formula; symmetry; method; result
Nb3W(PO4)6; R3; r2SCAN+U; compression modulus 63 GPa
TlBa2(OH)7; C2/c; r2SCAN; "electron effective mass in a direction tilted 11 degrees from the perpendicular to the ab plane 0.50 mₑ; electron mass parallel to the b-axis 0.52 mₑ; electron mass 11° off the a-axis 0.63 mₑ"
CuIrO4; I4_1md; r2SCAN; enthalpy of formation -0.75 eV atom⁻¹
Na2FeGeS4; I-4; r2SCAN shifted to the HSE06 gap; "photon energy at which the direct absorption coefficient reaches 1 μm⁻¹ 2.84 eV; computed excess of the optical onset over the energy gap 0.05 eV; photon energy at which the direct absorption coefficient reaches 10 μm⁻¹ 2.87 eV; α_direct at λ = 589 nm 0.00 per μm; limiting efficiency of a 0.5-micrometre-thick solar cell based on the direct absorption spectrum 6.3 %"
Ca2Rh3Sb; R-3m; r2SCAN; "imaginary part of the interband dielectric function at 0.5 eV 96; imaginary part of the interband dielectric function at 0.75 eV 38; imaginary part of the interband dielectric function at 1 eV 36; imaginary part of the interband dielectric function at 1.25 eV 33; imaginary part of the interband dielectric function at 1.5 eV 26; imaginary part of the interband dielectric function at 2 eV 16"
Hf2RuCu; P4/mmm; r2SCAN; enthalpy of formation -0.46 eV atom⁻¹
Sn6TeSe2S3; C2/m; r2SCAN+rVV10; "closest Sn–S contact distance 2.67 Å; closest Sn–Se contact distance 2.77 Å; closest Sn–Te contact distance 3.13 Å"
La8Co2Pt3; C2/m; r2SCAN; "plasma energy ħω_p 2.32 eV; r.m.s. Fermi speed 2.88 ×10⁵ m/s; electrical resistivity times electron MFP 28.3 ×10⁻¹⁶ Ω m²; lowest free-carrier plasma energy 2.14 eV; maximum plasma energy ħω_p 2.42 eV; electrical resistivity times electron mean free path (ρ·λ) for transport along the best axis 25.6 ×10⁻¹⁶ Ω m²"